Formula & System & Functional & Remark & Result \\
\hline
clean AlAs(110) & reaction Sb2(g) → Sb2* (adsorption of a growth species), 1.36 nm² cell & rev-vdW-DF2//r2SCAN+rVV10 & not checked against measurements & adsorption energy (negative if bound) -1.84 eV \\
one He atom on free-standing monolayer 1H-MoTe2 with one Te vacancy in the upper face & - & rev-vdW-DF2 on r2SCAN+rVV10 geometries & r2SCAN+rVV10 missed its lab check on the few such cases measured & signed depth of the upper-side physisorption well (negative if bound) -0.028 eV \\